At the PET-MAD-S 1.6 (machine-learned potential) level, InBP2 (space group P-4m2) shows an elastic stiffness constant C44 of 58.74 GPa, a ν (Hill average) of 0.277, a calculated Vickers hardness (empirical relation) of 8.339 GPa, a longitudinal wave speed cL in a polycrystal of 6.388 km/s, a transverse acoustic velocity vT in polycrystalline form of 3.550 km/s and a Debye temperature from elastic constants of 451.1 K.
According to DFT (r2SCAN), cubic WO3 ([110] axis strained uniaxially by -3%) (remark: doubtful) has a conduction-band effective mass of 0.26 mₑ. In the lab, unstrained WO3 (P21/c) shows an electron mass of 0.9 m_e (298 K, approximate value).
According to PW91, ordered Hf0.25Zr0.75O2 (space group P-4m2) (+1.6% biaxial strain parallel to (001), zero out-of-plane strain) has an energy difference ΔE with respect to the unstrained lattice of 10.14 meV/atom and an avg. in-plane stress (+ = tension) of 8.525 GPa.
At the rev-vdW-DF2 level, SnCuAg2 (space group Pmm2) (remark: doubtful: it includes the strain energy of another functional's geometry) shows a formation energy from the elements of 0.1 eV/atom.
According to PW91, a two-dimensional crystal of BiSnSbTe4 (strained -1.5% along both in-plane axes) has a mh* (harmonic average over directions) of 0.173 mₑ.
At the GFN1-xTB (tight binding) level, WZrS2Se2 (space group Pm) (remark: doubtful: it relaxed to a cell whose proportions differ from the given one's by over 8%) shows a G_Hill of 21.40 GPa and a polycrystalline Young's modulus (Hill) of 56.48 GPa.
According to SevenNet-l3i5 (machine-learned potential), LiInO2 (space group P4/mmm) has an average volume per atom of 11 Å3/atom.
According to hybrid DFT (HSE06), NbTaSc2O8 (space group P2) has a calculated Eg^dir of 5.328 eV.
According to HSE06@PBE, a two-dimensional crystal of ordered MoSe1.5Te0.5 (remark: doubtful) has an IP of 5.0 eV.
At the SevenNet-0 (machine-learned potential) level, spinel Cr2ZnSe4 shows an average volume per atom of 21 Å3/atom.
At the MACE-MPA-0 (machine-learned potential) level, CsRbClI (space group P4mm) (-1.2% biaxial strain in the (001) plane) shows an average volume per atom of 50 Å3/atom.
At the DFT (r2SCAN) level, AgO (space group P42/mmc) (under biaxial strain of -1.6% in the (001) plane) shows a lowest ω_opt(Γ) (< 0 if imaginary) of 112.7 cm⁻¹.
According to WC, Al6WTi (space group P4/mmm) has an average DOS within approximately ±0.2 eV of the Fermi level of 0.353 states/eV per atom.
At the DFT-PBEsol level, CdS (space group Cmcm) (on the lattice of MnS) shows a G_Hill of 20.74 GPa, a polycrystalline Young's modulus (Hill) of 58.04 GPa, a ν (Hill average) of 0.400, a longitudinal wave speed cL in a polycrystal of 4.467 km/s, a transverse acoustic velocity vT in polycrystalline form of 1.827 km/s and a Debye temperature from elastic constants of 229.5 K. When unstrained CdS (P63mc) is measured, the Young's modulus is 45 GPa, the Poisson's ratio is 0.38 and the transverse speed of sound is 1.76 km/s. When unstrained CdS (hexagonal, P63mc) is measured, the shear modulus is 15 GPa (polycrystal, 293 K). When unstrained CdS (wurtzite, P63mc) is measured, the longitudinal speed of sound is 4.24 km/s and the Debye temperature is 215 K (calorimetric, low-temperature limit).
At the DFT (r2SCAN) level, Zn2CdMg3S6 (space group Pm) shows a ⟨dNN⟩ (S site, 4-fold coordination) of 2.428 Å.
According to DFT-PBE, Ti2N2O (space group Cmc21) has a conduction-band effective mass of 0.94 mₑ.